At the HSE06 hybrid DFT level, CsBaPO4 in No. 11 shows a theoretical electronic band gap of 6.2 eV. At the r2SCAN meta-GGA level, Y4N3 in No. 221 shows a real part ε_1 of the complex permittivity for 633 nm light of 1.6 and an imaginary dielectric function ε_2(633 nm) of 7.4. According to r2SCAN meta-GGA, La4IrGe3 in No. 25 has a La 5d contribution to N(E_F) in states per eV per La atom of 0.80, a La 4f contribution to N(E_F) in states per eV per La atom of 0.096, an Ir 5d contribution to N(E_F) in states per eV per Ir atom of 0.43, a Ge 4s contribution to N(E_F) in states per eV per Ge atom of 0.032 and a Ge 4p contribution to N(E_F) in states per eV per Ge atom of 0.41. At the r2SCAN+rVV10 level, Sr2PaScBi4 in No. 10 shows a conduction-band effective mass of 1.20 m₀.